[r²SCAN+D3(BJ)] Bi4ClI3S4 (space group Cm): average volume per atom = 32.1 A^3/atom